With r2SCAN meta-GGA, we obtain for MoGeSi (No. 107) a phonon-limited resistivity at 300 K along the most conductive direction (r2SCAN) of 14.67 micro-ohm cm, a r2SCAN electrical resistivity anisotropy ratio (max/min) of 1.45, a r2SCAN electron-phonon resistivity at 77 K in the Ziman approximation of 1.57 micro-ohm cm, a phonon-limited (1/ρ)(dρ/dT) at T = 300 K from r2SCAN of 0.411 % per K, a Drude relaxation time at 300 K (r2SCAN) of 56.2 fs and an intraband plasma energy at the r2SCAN level of 2.17 eV. With r²SCAN+rVV10, averaged at 300 K, we obtain for LaHg2I3 (No. 63) a mean hole effective mass mh* of 0.28 m₀. Calculations on NaPt3Cd2H (P4/mmm) with r2SCAN meta-GGA yield a formation energy from the elements of -0.3 eV per atom. With r2SCAN meta-GGA, we obtain for LiMg2In2 (No. 139) a volumetric mass density of 4.37 g/cm^3, a decomposition energy ΔEd (compound minus competing phases) of 40 meV per atom, a cohesive energy per atom of 2.15 eV per atom and a DOS at EF of 0.36 per eV per atom.